formula & symmetry & method & remark & magnetic moment per atom [μ_B/atom] \\
\hline
tetragonal Y$_{4}$GaGe$_{2}$ & I$\bar{4}$2d & DFT (r2SCAN) & the magnetic order is undecided & 0.05 \\
Mn4FeNi & P4/mmm & DFT (r2SCAN) & - & 0.14 \\
InOCl & Pmmn & optB86b-vdW & - & 0.00 \\
orthorhombic Ca$_{3}$MgSi$_{2}$ & Pmc2$_{1}$ & r2SCAN+rVV10 & - & 0.00 \\
rhombohedral Ba$_{2}$NF & R$\bar{3}$m & r2SCAN+rVV10 & - & 0.00 \\
Tl3(BH4)Br2 & Imm2 & r2SCAN+rVV10 & - & 0.00 \\
orthorhombic palladium trichloride & Immm & r2SCAN+rVV10 & - & 0.03 \\
C15 CeNi$_{2}$ & - & DFT (r2SCAN) & - & 0.00 \\
LiIn3Bi & R3m & r2SCAN+rVV10 & - & 0.00 \\
trigonal PdPo$_{3}$Te$_{2}$ & P$\bar{3}$m1 & DFT (r2SCAN) & - & 0.00 \\
HgNiF6 & R-3 & r2SCAN+U & - & 0.00 \\
trigonal InGa$_{3}$Se$_{3}$S & P3m1 & vdW-DF-cx & - & 0.00 \\
tetragonal NaSmNiO$_{4}$ & I4mm & DFT (r2SCAN) & 4f moments left out & 0.00 \\
tetragonal LiSc$_{2}$Tc & P4/mmm & DFT-PBEsol & - & 0.00 \\
YbNiAl & P-62m & DFT (r2SCAN) & - & 0.00 \\
orthorhombic SrPdIn$_{2}$ & Cmcm & DFT (r2SCAN) & - & 0.00 \\
monoclinic niobium dioxide bromide & Cm & r2SCAN+rVV10 & - & 0.00 \\
hexagonal Zr$_{6}$PdBi$_{2}$ & P$\bar{6}$2m & DFT (r2SCAN) & - & 0.00 \\
SrPdGe2 & Cmcm & DFT (r2SCAN) & - & 0.00 \\
La2NiGe2 & C2/m & DFT (r2SCAN) & - & 0.00 \\
rhombohedral Ti$_{2}$Os$_{3}$Sb$_{2}$ & R3m & DFT (r2SCAN) & - & 0.00 \\
tetragonal Cs$_{2}$MgHfO$_{4}$ & I$\bar{4}$ & DFT (r2SCAN) & - & 0.00 \\
hexagonal HfMoP & P$\bar{6}$2m & DFT (r2SCAN) & - & 0.00 \\
tetragonal Tl$_{4}$PbTe$_{3}$ & I4/mcm & r2SCAN+rVV10 & - & 0.00 \\
NaCl-type thorium monoselenide & - & DFT-PBEsol & - & 0.00 \\
monoclinic HfGeAs$_{2}$Te$_{6}$ & Cm & r2SCAN+rVV10 & - & 0.00 \\
TlLaSiS4 & P21 & DFT (r2SCAN) & - & 0.00 \\
trigonal Li$_{2}$BaGeO$_{4}$ & P3$_{1}$21 & DFT (r2SCAN) & - & 0.00 \\
PbTh2N2 & I4/mmm & DFT (r2SCAN) & - & 0.00 \\
hexagonal CuBe$_{3}$ & P6$_{3}$/mmc & DFT (r2SCAN) & - & 0.00 \\
rhombohedral LiVWO$_{6}$ & R3 & r2SCAN+rVV10 & - & 0.00 \\
SrGaAlO4 & P21 & DFT (r2SCAN) & - & 0.00 \\